Simulation summary

- Mn1 Ru1 Ta2 (Fm-3m, #225): PBEsol+DMFT maximum PM-phase persistent d-shell moment 0.498 Bohr magnetons, largest instantaneous d-shell magnetic moment 1.883 Bohr magnetons, quasiparticle mass enhancement factor m*/mb 1.285
- B1 Co1 (I41/amd, #141): PBEsol+DMFT maximum PM-phase persistent d-shell moment 0.176 Bohr magnetons, largest instantaneous d-shell magnetic moment 1.414 Bohr magnetons, quasiparticle mass enhancement factor m*/mb 1.372
- Mo2Si (I4/mcm): PBEsol+DMFT maximum PM-phase persistent d-shell moment 0.123 Bohr magnetons, largest instantaneous d-shell magnetic moment 1.763 Bohr magnetons, quasiparticle mass enhancement factor m*/mb 1.118
- Fe1 Pd1 Pt1 Ta1 (I-4m2, #119): PBEsol+DMFT maximum PM-phase persistent d-shell moment 1.920 Bohr magnetons, largest instantaneous d-shell magnetic moment 2.367 Bohr magnetons, quasiparticle mass enhancement factor m*/mb 3.622
- Cu3 Ni4 Pd1 (R-3m, #166): PBEsol+DMFT maximum PM-phase persistent d-shell moment 0.438 Bohr magnetons, largest instantaneous d-shell magnetic moment 1.025 Bohr magnetons, quasiparticle mass enhancement factor m*/mb 2.472
- WMoSi4 (P4/mmm): PBEsol+DMFT maximum PM-phase persistent d-shell moment 0.000 Bohr magnetons, largest instantaneous d-shell magnetic moment 1.662 Bohr magnetons, quasiparticle mass enhancement factor m*/mb 1.029
- Al1 Co1 Ni2 (R-3m, #166): PBEsol+DMFT maximum PM-phase persistent d-shell moment 1.179 Bohr magnetons, largest instantaneous d-shell magnetic moment 1.734 Bohr magnetons, quasiparticle mass enhancement factor m*/mb 2.741
- V3 W5 (Im-3m, #229): PBEsol+DMFT maximum PM-phase persistent d-shell moment 0.060 Bohr magnetons, largest instantaneous d-shell magnetic moment 1.781 Bohr magnetons, quasiparticle mass enhancement factor m*/mb 1.091